First-principles data

Within r2SCAN+rVV10, RbBiSiS4 in P21/c is found to have a heat of formation of -0.9 eV/atom.
Within Boltzmann equation in r2SCAN+rVV10, Ag2BeSiTe4 in I-4 is found to have a wave-like tunneling fraction of the lattice thermal conductivity at 300 K from the Boltzmann transport equation with r2SCAN of 6.00 %, an anisotropy factor κ_lat(max)/κ_lat(min) at T = 300 K from the BTE with the r2SCAN meta-GGA of 1.21, a lattice thermal conductivity along the least conductive direction at 300 K (BTE, r2SCAN) of 1.32 W/m·K, an average relative linewidth ⟨Γ/ω⟩ at 300 K from the r2SCAN phonon Boltzmann equation of 2.70 %, a lattice thermal conductivity (κxx + κyy + κzz)/3 at 300 K (r2SCAN, BTE) of 1.50 W/m·K and a mean phonon thermal conductivity κph at 300 K and 20 nm grain size calculated using r2SCAN with van der Waals corrections of 0.662 W/m·K.
Within TASK, Zn4BeS5 in I-4m2 is found to have a calculated TASK lowest direct band gap minus fundamental band gap of 0.00 eV.
In2SnS in I-42d was studied in DFT (r2SCAN), where its total magnetic moment per atom equals 0.0 μ_B/atom.
Within DFT (r2SCAN), Mg₂NiIr₅B₂ in No. 127 is found to have a bulk modulus K of 243 GPa.
the K₂Te₃ (221) surface in No. 36 was studied in r2SCAN+rVV10, where its surface energy σ equals 0.3 J m-2.
Within hybrid DFT (HSE06), Ba2Bi2O5 in P21/c is found to have a calculated smallest direct gap of 3.00 eV.
rhombohedral BiAlO3 in R3c was studied in r2SCAN+rVV10, where its κ_lat along the a axis at 300 K from the phonon Boltzmann equation in r2SCAN equals 4.99 W/m·K, its r2SCAN lattice thermal conductivity κL in the b direction at 300 K from the phonon Boltzmann equation equals 4.99 W/m·K, its κL,c(300 K) from DFT (r2SCAN) + phonon BTE equals 5.43 W/m·K, its mean free path above which phonons carry half of the heat at 300 K (Boltzmann transport, r²SCAN) equals 43.3 nm, its average lattice thermal conductivity κL at 300 K without isotope scattering (Boltzmann transport equation, r2SCAN) equals 5.14 W/m·K and its τ_4ph⁻¹/τ_tot⁻¹ for heat-carrying modes (r2SCAN-BTE, T = 300 K) equals 11.6 %.